DFT results

Formula, Symmetry, System, Theory, Distance between the Hf-Hf neighbours that the load stretches most (at 0% tensile strain) [Å], Distance between the Hf-Hf neighbours that the load stretches most (at 1% tensile strain) [Å], Distance between the Hf-Hf neighbours that the load stretches most (at 2.5% tensile strain) [Å], Distance between the Hf-Hf neighbours that the load stretches most (at 5% tensile strain) [Å], Distance between the Hf-Hf neighbours that the load stretches most (at 6.2% tensile strain) [Å], Distance between the Hf-Hf neighbours that the load stretches most (at 6.9% tensile strain) [Å]
hexagonal Hf, P63/mmc, "under uniaxial tension along [2-1-10], all other stress components relaxed", r²SCAN, 3.194, 3.226, 3.274, 3.354, 3.394, 3.416